[r2SCAN+SOC] SnAlS2 [R-3m], neutral C interstitial defect, 28-atom host supercell: density of states within about 0.4 eV of the Fermi level = 0.127 states/eV per atom
[PET-OMat-S (machine-learned potential)] Al3Fe4Si(1 1 0) [P4/mmm], t_film = 9.9 Å: surface energy = 1.91 J/m2
[DFT (PBEsol)] In2AuPd8 [Immm]: density of states within about 0.4 eV of the Fermi level = 0.674 states/eV per atom
[r2SCAN meta-GGA] HfS3, sheet: ionization energy = 6.24 eV
[N12] TiHf3S4Se4, sheet: electron affinity = 5.18 eV
[BLYP] Mg3Ni2Sr [P6/mmm]: volume = 21.5 Å³/atom
[MACE-MPA-0 (machine-learned potential)] CsGaBiH [P3m1]: elastic constant C44 = 14.47 GPa, Poisson's ratio (Hill average) = 0.289, longitudinal speed of sound in a polycrystal = 2.623 km/s, transverse speed of sound in a polycrystal = 1.429 km/s, elastic Debye temperature = 152.7 K
[DFT-LDA] MgSc3In2 [P-3m1], (10-10) surface, 12.9 Å film: density of states within about 0.2 eV of the Fermi level = 1.014 states/eV per atom
[DFT (PBEsol)] V2Ni3O8 [Cmce], substitutional Zn on the vanadium site, 1/4 substitution: substitution energy = 5.18 eV
[DFT (PBEsol)] Ba3CaSe4 [P4/mmm], neutral Ba vacancy (site 1 of 2), 32-atom cell, from the pure elements: formation energy = 6.50 eV
[DFT-LDA] Tl2MnSnCl6 [R-3], (11-20) surface, 11.1 Å film (remark: not the ground state): net magnetic moment = 0.50 μB/atom
[DFT (PBEsol)] Mo2TlO2Cl7 [P-1], neutral Tl on the Mo site (5-fold site), 24-atom host supercell: net spin moment of the cell = 1 μB
[PET-OMat-S (machine-learned potential)] BaAs2P [C2/m]: lowest optical phonon at the zone centre (negative if imaginary) = 50.20 cm⁻¹
[r2SCAN+rVV10] GaS [R-3m], substitutional Al on the S site, 1/26 substitution: net spin moment of the cell = 1 μB, largest spin moment on one atom = 0.142 μB
[DFT (PBEsol)] VMoSiGe3 [Cm]: longitudinal speed of sound in a polycrystal = 6.796 km/s, transverse speed of sound in a polycrystal = 4.218 km/s, elastic Debye temperature = 572.4 K
[r2SCAN meta-GGA] ScRa2SbO6 [Fm-3m], substitutional Ti on the Sc site, 1/4 substitution: substitution energy = 2.85 eV